{"formula": "InSb (F-43m) with Be on 3.12% of the In sites (4.5×10²⁰ cm⁻³)", "case": "periodic array of neutral dopants, at the undoped r2SCAN+rVV10 lattice, no spin-orbit coupling", "xc": "LAK on r2SCAN geometries", "remark": "not checked against measurements", "Fermi level position below the VBM in a rigid-band model of the undoped host with the same number of holes [eV]": 0.198, "density of states at the Fermi energy for a rigid-band model of the pristine host with equal hole density [per eV per cm³]": 3.6e+21}
{"formula": "InAs (F-43m) with Ca replacing 1.56% of the In atoms (2.8×10²⁰ cm⁻³)", "case": "neutral dopant repeated periodically, cell clamped at the dopant-free r2SCAN+rVV10 lattice, SO coupling ignored", "xc": "DFT (r2SCAN)", "remark": "not checked against measurements", "E_VBM − E_F of the pure host at equal hole concentration with a homogeneous compensating background charge [eV]": 0.115}
{"formula": "AlSb (F-43m) with Zn on 3.12% of the Al sites (5.4×10²⁰ cm⁻³)", "case": "periodic array of neutral dopants, at the undoped r2SCAN+rVV10 lattice, no spin-orbit coupling", "xc": "HSE06 on r2SCAN geometries", "remark": "not checked against measurements", "Fermi level position below the VBM in a rigid-band model of the undoped host with the same number of holes [eV]": 0.177, "density of states at the Fermi energy for a rigid-band model of the pristine host with equal hole density [per eV per cm³]": 4.6e+21}
{"formula": "AlSb (F-43m) with Be replacing 3.12% of the Al atoms (5.4×10²⁰ cm⁻³)", "case": "neutral dopant repeated periodically, cell clamped at the dopant-free r2SCAN+rVV10 lattice, SO coupling ignored", "xc": "TASK on r2SCAN geometries", "remark": "not checked against measurements", "depth of the Fermi level below the VBM [eV]": 0.179, "distance of the Fermi level below the bottom of the conduction band [eV]": 2.237}
{"formula": "AlP (F-43m) with Zn replacing 1.56% of the Al atoms (3.8×10²⁰ cm⁻³)", "case": "periodic neutral impurities, r2SCAN lattice of the undoped host, spin-orbit coupling neglected", "xc": "DFT (r2SCAN)", "remark": "not checked against measurements", "Fermi level position below the VBM in a rigid-band model of the undoped host with the same number of holes [eV]": 0.080, "density of states at the Fermi energy for a rigid-band model of the pristine host with equal hole density [per eV per cm³]": 6.9e+21}
{"formula": "diamond (space group Fd-3m) doped with 3.12 at.% substitutional aluminum on carbon sites (5.5×10²¹ atoms/cm³)", "case": "periodic neutral impurities, r2SCAN lattice of the undoped host, spin-orbit coupling neglected", "xc": "TASK on r2SCAN geometries", "remark": "not checked against measurements", "E_VBM − E_F of the pure host at equal hole concentration with a homogeneous compensating background charge [eV]": 0.918}
{"formula": "Si3Ge (P-4m2) with a substitutional Tl concentration of 7.5×10²⁰/cm³ (6.25% of Ge lattice sites)", "case": "non-SOC calculation, ordered alloy host at its undoped r2SCAN lattice constants, periodic neutral impurity array", "xc": "TASK on r2SCAN geometries", "remark": "not checked against measurements", "E_VBM − E_F of the pure host at equal hole concentration with a homogeneous compensating background charge [eV]": 0.317}
{"formula": "cubic BN (F-43m) doped with C on 6.25% of the N sites (5.3×10²¹ cm⁻³)", "case": "periodic neutral impurities, r2SCAN lattice of the undoped host, spin-orbit coupling neglected", "xc": "DFT (r2SCAN)", "remark": "not checked against measurements", "E_VBM − E_F of the pure host at equal hole concentration with a homogeneous compensating background charge [eV]": 0.501}
{"formula": "Si3Ge (P-4m2) with a substitutional Al concentration of 1.9×10²⁰/cm³ (0.521% of Si lattice sites)", "case": "ordered alloy, charge-neutral dopants repeated periodically, Si_2Ge_2-coordinated site, cell at the pristine-host r2SCAN lattice, site symmetry mm2 (C2v), spin-orbit omitted", "xc": "DFT (r2SCAN)", "remark": "not checked against measurements; another form is close in energy, and other methods may prefer it", "E_VBM − E_F of the pure host at equal hole concentration with a homogeneous compensating background charge [eV]": 0.124}
{"formula": "ZnTe (F-43m) with N replacing 3.12% of the Te atoms (5.6×10²⁰ cm⁻³)", "case": "neutral dopant repeated periodically, cell clamped at the dopant-free r2SCAN+rVV10 lattice, SO coupling ignored", "xc": "TASK on r2SCAN geometries", "remark": "not checked against measurements", "Fermi level position below the VBM in a rigid-band model of the undoped host with the same number of holes [eV]": 0.164, "density of states at the Fermi energy for a rigid-band model of the pristine host with equal hole density [per eV per cm³]": 5.1e+21}
{"formula": "AlSb (F-43m) with Cd on 6.25% of the Al sites (1.1×10²¹ cm⁻³)", "case": "periodic array of neutral dopants, at the undoped r2SCAN+rVV10 lattice, no spin-orbit coupling", "xc": "TASK on r2SCAN geometries", "remark": "not checked against measurements", "Fermi level position below the VBM in a rigid-band model of the undoped host with the same number of holes [eV]": 0.283, "density of states at the Fermi energy for a rigid-band model of the pristine host with equal hole density [per eV per cm³]": 5.9e+21}
{"formula": "GaSb (F-43m) with Mg replacing 3.12% of the Ga atoms (5.5×10²⁰ cm⁻³)", "case": "neutral dopant repeated periodically, cell clamped at the dopant-free r2SCAN+rVV10 lattice, SO coupling ignored", "xc": "DFT (r2SCAN)", "remark": "not checked against measurements", "Fermi level position below the VBM in a rigid-band model of the undoped host with the same number of holes [eV]": 0.254, "density of states at the Fermi energy for a rigid-band model of the pristine host with equal hole density [per eV per cm³]": 3.4e+21}
{"formula": "cubic BN (F-43m) doped with C on 3.12% of the N sites (2.7×10²¹ cm⁻³)", "case": "periodic doping, neutral charge state, lattice vectors held at pristine r2SCAN values, -43m symmetry at the dopant, SOC off", "xc": "TASK on r2SCAN geometries", "remark": "not checked against measurements; another form is close in energy, and other methods may prefer it", "Fermi level position below the VBM in a rigid-band model of the undoped host with the same number of holes [eV]": 0.329, "density of states at the Fermi energy for a rigid-band model of the pristine host with equal hole density [per eV per cm³]": 1.2e+22}
{"formula": "GaAlAs2 (P-4m2) with Be on 3.12% of the Al sites (3.4×10²⁰ cm⁻³)", "case": "ordered alloy, periodic array of neutral dopants, at the undoped r2SCAN lattice, no spin-orbit coupling", "xc": "DFT (r2SCAN)", "remark": "not checked against measurements", "Fermi level position below the VBM in a rigid-band model of the undoped host with the same number of holes [eV]": 0.122, "density of states at the Fermi energy for a rigid-band model of the pristine host with equal hole density [per eV per cm³]": 4.7e+21}
{"formula": "InSb (F-43m) with Zn on 1.56% of the In sites (2.3×10²⁰ cm⁻³)", "case": "periodic array of neutral dopants, at the undoped r2SCAN+rVV10 lattice, no spin-orbit coupling", "xc": "DFT (r2SCAN)", "remark": "not checked against measurements", "E_VBM − E_F of the pure host at equal hole concentration with a homogeneous compensating background charge [eV]": 0.127}
{"formula": "BAs (F-43m) with Mg replacing 1.56% of the B atoms (5.7×10²⁰ cm⁻³)", "case": "periodic neutral impurities, r2SCAN lattice of the undoped host, spin-orbit coupling neglected", "xc": "DFT (r2SCAN)", "remark": "not checked against measurements", "depth of the Fermi level below the VBM [eV]": 0.202, "distance of the Fermi level below the bottom of the conduction band [eV]": 1.424}
{"formula": "2H-MoS2 (P63/mmc) with Sb on 1% of the S sites (3.7×10²⁰ cm⁻³)", "case": "bulk layered crystal, periodic array of neutral dopants, at the undoped r2SCAN+rVV10 lattice, no spin-orbit coupling", "xc": "TASK on r2SCAN+rVV10 geometries", "remark": "not checked against measurements", "E_VBM − E_F of the pure host at equal hole concentration with a homogeneous compensating background charge [eV]": 0.252}
{"formula": "crystalline ZnTe (F-43m) containing 6.25 N_Te impurities per hundred Te sites (1.1×10²¹ cm⁻³)", "case": "neutral dopant repeated periodically, cell clamped at the dopant-free r2SCAN+rVV10 lattice, SO coupling ignored", "xc": "HSE06 on r2SCAN geometries", "remark": "not checked against measurements", "depth of the Fermi level below the VBM [eV]": 0.206, "distance of the Fermi level below the bottom of the conduction band [eV]": 1.929}
{"formula": "CdTe (F-43m) with Cu replacing 6.25% of the Cd atoms (9.0×10²⁰ cm⁻³)", "case": "neutral dopant repeated periodically, cell clamped at the dopant-free r2SCAN+rVV10 lattice, SO coupling ignored", "xc": "LAK on r2SCAN geometries", "remark": "not checked against measurements", "E_VBM − E_F of the pure host at equal hole concentration with a homogeneous compensating background charge [eV]": 0.195}
{"formula": "BAs (F-43m) with Ge replacing 1.56% of the As atoms (5.7×10²⁰ cm⁻³)", "case": "periodic neutral impurities, r2SCAN lattice of the undoped host, spin-orbit coupling neglected", "xc": "DFT (r2SCAN)", "remark": "not checked against measurements", "E_VBM − E_F of the pure host at equal hole concentration with a homogeneous compensating background charge [eV]": 0.252}
{"formula": "crystalline AlAs (F-43m) containing 6.25 Si_As impurities per hundred As sites (1.4×10²¹ cm⁻³)", "case": "periodic neutral impurities, r2SCAN lattice of the undoped host, spin-orbit coupling neglected", "xc": "DFT (r2SCAN)", "remark": "not checked against measurements", "depth of the Fermi level below the VBM [eV]": 0.180, "distance of the Fermi level below the bottom of the conduction band [eV]": 1.810}
{"formula": "AlSb (F-43m) with Zn replacing 1.56% of the Al atoms (2.7×10²⁰ cm⁻³)", "case": "neutral dopant repeated periodically, cell clamped at the dopant-free r2SCAN+rVV10 lattice, SO coupling ignored", "xc": "LAK on r2SCAN geometries", "remark": "not checked against measurements", "E_VBM − E_F of the pure host at equal hole concentration with a homogeneous compensating background charge [eV]": 0.115}
{"formula": "ZnSe (F-43m) with Li on 6.25% of the Zn sites (1.4×10²¹ cm⁻³)", "case": "periodic array of neutral dopants, at the undoped r2SCAN lattice, no spin-orbit coupling", "xc": "HSE06 on r2SCAN geometries", "remark": "not checked against measurements", "Fermi level position below the VBM in a rigid-band model of the undoped host with the same number of holes [eV]": 0.231, "density of states at the Fermi energy for a rigid-band model of the pristine host with equal hole density [per eV per cm³]": 9.2e+21}
{"formula": "2H-WSe2 (space group P63/mmc) with Sb replacing 1% of the Se atoms (3.2×10²⁰ cm⁻³)", "case": "periodically doped bulk layered solid, neutral dopants, cell held at the pristine r2SCAN+rVV10 size and shape, no spin-orbit interaction", "xc": "r2SCAN on r2SCAN+rVV10 geometries", "remark": "not checked against measurements", "Fermi level position below the VBM in a rigid-band model of the undoped host with the same number of holes [eV]": 0.200, "density of states at the Fermi energy for a rigid-band model of the pristine host with equal hole density [per eV per cm³]": 2.5e+21}
{"formula": "CdTe (F-43m) with N on 6.25% of the Te sites (9.0×10²⁰ cm⁻³)", "case": "periodic array of neutral dopants, at the undoped r2SCAN+rVV10 lattice, no spin-orbit coupling", "xc": "TASK on r2SCAN geometries", "remark": "not checked against measurements", "Fermi level position below the VBM in a rigid-band model of the undoped host with the same number of holes [eV]": 0.199, "density of states at the Fermi energy for a rigid-band model of the pristine host with equal hole density [per eV per cm³]": 7.1e+21}